Computed values

Task: estimate the ωB97M-V/SMD//B3LYP-D4 result for the wet-etch step in which H3PO4 and H3O⁺ in water jointly break the Si-O bond of the SiO2 cluster model Si(OSiH3)3-OH (explicit solvation by 3 extra waters, 1 molar etchant in preassociated form, associative channel) (remark: this method missed its lab check).
Answer: electronic energy of the first transition state relative to the separated reactants (Si-O forms and H transfer) -9.7 kJ/mol, electronic energy of the intermediate relative to the separated reactants (adduct) -27.7 kJ/mol and electronic energy of the second transition state relative to the separated reactants (Si-O breaks) -15.3 kJ/mol